crystal & system & theory & remark & result \\
\hline
aq. H$_2$O$_2$ oxidation of In(OH)$_2$(H$_2$O)-PH$_2$ (In-P bond, InP cluster model) & multistep oxidation in 1 M etchant with 3 extra explicit solvent waters & ωB97M-V/C-PCM//B3LYP-D4 & this method missed its lab check; includes the metal's uptake of water; the metal may hold too few waters & Gibbs energy of the reactant complex relative to the separated reactants (25 °C) -30.2 kJ/mol; Gibbs energy of the first intermediate relative to the separated reactants (with the bond whole and no new group other than water on the metal after the oxidant has split, 25 °C) -301.2 kJ/mol; Gibbs energy of the second intermediate relative to the separated reactants (with the bond whole and no new group other than water on the metal after the oxidant has split, 25 °C) -328.1 kJ/mol; Gibbs energy of the third transition state relative to the separated reactants (In-O forms, 25 °C) -307.6 kJ/mol; Gibbs energy of the third intermediate relative to the separated reactants (with the bond whole and a new group other than water on the metal after the oxidant has split, 25 °C) -328.8 kJ/mol; Gibbs energy of the fourth transition state relative to the separated reactants (In-O forms, 25 °C) -311.1 kJ/mol \\
aqueous cleavage of the Si-Si bond of SiH3-SiH3 (a cluster model of silicon) by acid hydrolysis with H3O⁺ & direct reaction in 1 M etchant without forming an adduct, 3 extra explicit solvent waters & ωB97M-V/SMD//B3LYP-D4 & this method missed its lab check; probably too high, as the hydronium must stay beside the bond & Gibbs energy of the reactant complex relative to the separated reactants (25 °C) 33.0 kJ/mol; Gibbs energy of the transition state relative to the separated reactants (Si-O forms, Si-Si breaks and 2 H transfers, 25 °C) 172.5 kJ/mol; Gibbs energy of the product complex relative to the separated reactants (25 °C) -32.0 kJ/mol \\
aqueous cleavage of the Si-O bond of Si(OSiH3)2(SiH3)-OSiH3 (a cluster model of silicon's native oxide) by HF & associative pathway, 3 additional explicit waters, etchant concentration 1 mol/L & PBE0-D3(BJ)/SMD//B3LYP-D4 & this method missed its lab check & Gibbs energy of the reactant complex relative to the separated reactants (25 °C) 35.7 kJ/mol; Gibbs energy of the first transition state relative to the separated reactants (Si-F forms and 2 H transfers, 25 °C) 62.3 kJ/mol; Gibbs energy of the intermediate relative to the separated reactants (adduct, 25 °C) 56.2 kJ/mol; Gibbs energy of the second transition state relative to the separated reactants (Si-O breaks and H transfer, 25 °C) 58.3 kJ/mol; Gibbs energy of the product complex relative to the separated reactants (25 °C) 34.9 kJ/mol \\
the aqueous cleavage of the Si-O bond of Si(CH2NH2)(OH)2-OSiH3 (a cluster model of a low-k film or a silane's monolayer) by acid hydrolysis with H3O⁺ & 3 further explicit waters, etchant at 1 mol/L, associative path & LC-ωPBE-D3(BJ)/SMD//B3LYP-D4 & this method missed its lab check & Gibbs energy of the reactant complex relative to the separated reactants (25 °C) -57.1 kJ/mol; Gibbs energy of the intermediate relative to the separated reactants (adduct, 25 °C) 8.6 kJ/mol; Gibbs energy of the product complex relative to the separated reactants (25 °C) -43.5 kJ/mol \\